r2SCAN+D4 gives the (0001) facet of rhombohedral copper telluride CuTe in R-3m, rhombohedral (remark: perhaps lowered by a distortion) a surface energy γ of 0.20 J m-2.

r2SCAN+rVV10 gives monoclinic ordered As$_2$Se$_{1.5}$S$_{1.5}$ in Cm, monoclinic a calculated density of 4.51 g cm⁻³, a ΔE vs. competing phases of 42 meV per atom and an energy of cohesion of 3.08 eV/atom. In the lab, As2Se1.5S1.5 (amorphous) shows a density of 3.92 g/cm³.

r²SCAN predicts that LaNb3O9 in Pna21 has a compression modulus of 169 GPa.

r²SCAN gives Y8O10(O2)F2 in Cm a magnetic moment per atom of 0.00 Bohr magnetons per atom.

r2SCAN+rVV10 predicts that triclinic strontium niobium oxide Sr$_6$Nb$_2$O$_{11}$ in P1, triclinic has a shear modulus of 50 GPa and a tensile modulus of 129 GPa.

r²SCAN gives monoclinic Sn$_2$GeO$_6$ in P2$_1$/c, monoclinic a shear modulus of 110 GPa and a tensile modulus of 280 GPa.

HSE gives tetragonal niobium oxide Nb$_2$O$_5$ in P4$_2$/m, tetragonal a computed bandgap energy of 3.49 eV. When Nb2O5 (amorphous) is measured, the band gap is 3.4 eV.

r²SCAN gives orthorhombic tungsten oxide WO$_2$ in Pbcn, orthorhombic a shear modulus of 132 GPa and a tensile modulus of 343 GPa.

HSEsol predicts that triclinic Bi$_7$K$_{24}$BrCl$_{48}$ in P-1, triclinic has a computed direct band gap of 2.66 eV, a computed E$_g$ (with SOC) of 2.57 eV, a calculated density of 2.77 g cm⁻³ and a ΔE vs. competing phases of 24 meV per atom.

r2SCAN+rVV10 predicts that tetragonal AgCa$_4$AsSe$_2$ in I4/mmm, tetragonal has a calculated density of 3.90 g cm⁻³, a ΔE vs. competing phases of 138 meV per atom and an energy of cohesion of 4.07 eV/atom.

the study of a defect (r2SCAN, against HSE06's band edges) predicts that interstitial H in AgZn2GaTe4 in I-42m has a defect formation energy E$_f$ (E$_F$ at midgap, most favorable chemical potentials) of 1.92 eV.

r2SCAN+U+rVV10 predicts that triclinic iron chromium oxide Fe$_2$Cr$_3$O$_{12}$ in P-1, triclinic has a calculated density of 3.42 g cm⁻³ and a ΔE vs. competing phases of 29 meV per atom.

r2SCAN+rVV10 predicts that MnIn18Ga17As35Se in Pm has a largest atom-resolved magnetic moment of 4.16 μB and an energy gain of the FM state over the most stable alternative spin configuration of -4 meV per magnetic atom.

HSE predicts that KZnF3 in P63/mmc has a computed bandgap energy of 6.71 eV.

r2SCAN+U gives the (001) facet of monoclinic nickel palladium oxide Ni$_2$Pd$_5$O$_{12}$ in P2/m, monoclinic an E$_{ads}$(H$_2$O) of -1.72 eV.

RPBE predicts that the (0001) facet of trigonal lead titanium tungsten nitride Pb$_2$Ti$_{12}$W$_6$N$_{21}$ in P-3, trigonal (slab: large) has a ΔE_H (RPBE) of -0.35 eV, an adsorption energy of OH calculated with the RPBE functional of -0.11 eV and a RPBE adsorption energy difference ΔE_H − ΔE_OH of -0.25 eV.

r²SCAN gives tetragonal barium cobalt iridium arsenide BaCoIrAs$_2$ in P4/nmm, tetragonal (remark: the magnetic order is undecided) a magnetic moment per atom of 0.00 Bohr magnetons per atom.

optB86b-vdW predicts that the (001) facet of orthorhombic Ag-Bi compound AgBi in Pmma, orthorhombic has a surface energy γ of 0.41 J m-2.

PBE0 gives triclinic Al$_{30}$MnGeO$_{48}$ in P1, triclinic a formation energy from the elements of -2.98 eV/atom.

r²SCAN predicts that tetragonal lithium beryllium oxide Li$_2$BeO$_2$ in I-42d, tetragonal (metal: Li) has a reductive stability limit versus lithium metal of 0.00 V, a first-step Li uptake capacity of 0 mAh/g, an anodic limit vs. Li of 2.94 V and a Q$_{ox}$ (first step, Li extraction) of 488 mAh/g.

r²SCAN gives rhombohedral Li-La-Pt-In compound Li$_3$LaPt$_2$In$_2$ in R-3m, rhombohedral a V/N of 20.1 Å³ per atom.

r2SCAN+U+rVV10 predicts that the (010) facet of orthorhombic CuN$_2$O$_6$ in Pmc2$_1$, orthorhombic has an ionisation energy of 7.80 eV.

r²SCAN predicts that β-HfNBr in R-3m, rhombohedral has a r2SCAN electronic dielectric constant of 5.31.

r²SCAN gives the (210) facet of tetragonal zinc platinum oxide Zn$_2$PtO$_4$ in P4$_1$22, tetragonal a surface energy γ of 1.64 J m-2.

r²SCAN gives Ba4Ge3O10 in C2/c a compression modulus of 57 GPa.

r2SCAN+rVV10 gives triclinic potassium arsenide K$_5$As$_4$ in P-1, triclinic a computed bandgap energy of 0.00 eV.

r2SCAN+rVV10 predicts that Tl2Zn5Te6 in P-4m2 has a magnetic moment per atom of 0.00 Bohr magnetons per atom.

r²SCAN predicts that VGe2 in I4/mmm has a compression modulus of 145 GPa.

r2SCAN+U predicts that Mn2Sc3AlO8 in P4332 has a shear modulus of 71 GPa and a tensile modulus of 187 GPa.

r2SCAN+rVV10 predicts that orthorhombic Na$_2$BaO$_6$S in Cmc2$_1$, orthorhombic has a shear modulus of 15 GPa and a tensile modulus of 39 GPa.

r2SCANh gives orthorhombic Ca$_{15}$PoS$_{14}$ in Immm, orthorhombic a computed bandgap energy of 2.12 eV.

r²SCAN gives orthorhombic Ta$_2$Hf$_3$Si$_6$S in Pmmn, orthorhombic a computed bandgap energy of 0.00 eV.